DFT results

| crystal | symmetry | system | functional | bulk modulus B [GPa] | measured |
|---|---|---|---|---|---|
| Li3Sb | Fm-3m | +1.6% uniaxial strain along [110] | GGA-PBEsol | 32 | - |
| cassiterite (SnO2) | - | - | GGA-PBEsol | 190 | bulk modulus 212.3 GPa (rutile) |